Calculated properties

r2SCAN predicts that CsTa14Nb4W16S4 (P4/mmm) has a mean atomic volume of 18.0 Å3/atom. r2SCAN+U predicts that Ba16LaCu7TaTe7O48 (Cmmm) has a heat of formation of -2.26 eV per atom. r2SCAN gives W2Mo2C3O2(10-14) (R-3m) a surface energy of 3.21 J m-2. r2SCAN predicts that Rb8K8Na7InAl8F48 (Fm-3m) has a net magnetization of 0.00 μB/atom.